First-principles data

fluorine-doped silicate glass (SiOF) with 7 at% F (Si₃₆F₈O₆₈ supercell), one Ne atom, at one cell's bottleneck, in a ring of 11 Si and 11 O atoms, centred 2.17 Å from the nearest atom of the undisturbed glass, closest contact Ne to O 2.53 Å by PBE0-D3(BJ) on r2SCAN+rVV10 geometries (remark: not checked against measurements; the glass is a bond-switching model) => permeation activation energy E_P (maximum along the most favorable pathway through the glass, measured from the free gas) 0.30 eV, migration barrier from the lowest-energy site to the highest saddle point on the most favorable path through the glass 0.38 eV
organosilicate glass (SiCOH) with CH3/Si = 1 (Si₂₂C₂₂O₃₃H₆₆ model), one Xe atom, at one cell's bottleneck, centred 1.88 Å from the nearest atom of the undisturbed glass, closest contact Xe to H 2.90 Å by r2SCAN+rVV10 (remark: not checked against measurements; the glass is a bond-switching model; what the saddle joins is unconfirmed; the barrier is only a lower bound for its path; one of the path's saddles is unconfirmed, so the barrier may be too low) => permeation activation energy E_P (maximum along the most favorable pathway through the glass, measured from the free gas) 0.45 eV, migration barrier from the lowest-energy site to the highest saddle point on the most favorable path through the glass 0.60 eV, ΔE_ZPE for the barrier to permeation 0.01 eV
organosilicate glass (SiCOH) with CH3/Si = 2/3 (Si₂₇C₁₈O₄₅H₅₄ model), one H2O molecule, at one cell's bottleneck, centred 2.37 Å from the nearest atom of the undisturbed glass, closest contact H to H 2.08 Å by r2SCAN+rVV10 (remark: not checked against measurements; the glass is a bond-switching model; a lower path may be missing) => permeation activation energy E_P (maximum along the most favorable pathway through the glass, measured from the free gas) -0.21 eV, migration barrier from the lowest-energy site to the highest saddle point on the most favorable path through the glass 0.33 eV, ΔE_ZPE for the barrier to permeation 0.04 eV
amorphous SiC:H dielectric whose H atomic fraction is 42% (represented by Si₄₀C₄₄H₆₀), one CH4 molecule, at one cell's bottleneck, centred 1.52 Å from the nearest atom of the undisturbed glass, closest contact H to H 1.77 Å by r2SCAN+rVV10 (remark: not checked against measurements; the glass is a bond-switching model; a lower path may be missing) => permeation activation energy E_P (maximum along the most favorable pathway through the glass, measured from the free gas) 1.45 eV, migration barrier from the lowest-energy site to the highest saddle point on the most favorable path through the glass 1.58 eV, ΔE_ZPE for the barrier to permeation 0.13 eV
normal-density amorphous SiO₂ generated by bond switching, one Ne atom, at one cell's bottleneck, in a ring of 7 Si and 7 O atoms, centred 2.23 Å from the nearest atom of the undisturbed glass, closest contact Ne to O 2.44 Å by rev-vdW-DF2 on r2SCAN+rVV10 geometries (remark: the same calculation in r2SCAN+rVV10 missed its lab check on average over such films; the glass is a bond-switching model) => permeation activation energy E_P (maximum along the most favorable pathway through the glass, measured from the free gas) 0.43 eV, migration barrier from the lowest-energy site to the highest saddle point on the most favorable path through the glass 0.53 eV
hydrogen-free silicon oxycarbide glass with 9 atomic percent carbon (simulated as Si₄₂C₁₀O₆₄), one CO2 molecule, at one cell's bottleneck, centred 2.83 Å from the nearest atom of the undisturbed glass, closest contact C to O 2.84 Å by rev-vdW-DF2 on r2SCAN+rVV10 geometries (remark: not checked against measurements; the glass is a bond-switching model; for the intact gas, which may also react with the glass; one of the path's saddles is unconfirmed, so the barrier may be too low) => permeation activation energy E_P (maximum along the most favorable pathway through the glass, measured from the free gas) -0.20 eV, migration barrier from the lowest-energy site to the highest saddle point on the most favorable path through the glass 0.16 eV
borophosphosilicate glass with three B and two P to 14 Si (modelled as Si28B6P4O75), one HF molecule, at one cell's bottleneck, in a ring of 8 Si, 2 B and 10 O atoms, centred 2.28 Å from the nearest atom of the undisturbed glass, closest contact H to O 1.49 Å by rev-vdW-DF2 on r2SCAN+rVV10 geometries (remark: not checked against measurements; the glass is a bond-switching model; for the intact gas, which may also react with the glass) => permeation activation energy E_P (maximum along the most favorable pathway through the glass, measured from the free gas) 0.35 eV, migration barrier from the lowest-energy site to the highest saddle point on the most favorable path through the glass 0.92 eV
amorphous hydrogenated silicon carbonitride (a-SiCN:H) containing 39 at.% hydrogen (Si₃₆N₂₂C₂₈H₅₄ model), one CH4 molecule by PBE0-D3(BJ) on r2SCAN+rVV10 geometries (remark: not checked against measurements; the glass is a bond-switching model; in some cells one of the path's saddles is unconfirmed, so the barrier may be too low) => permeation energy barrier ΔE_perm (top of the easiest pathway through the glass, with the free gas as zero), median value for 5 cells 0.59 eV, median diffusion barrier over 5 cells (highest point on the lowest-barrier path through the glass, relative to the lowest-energy site) 0.81 eV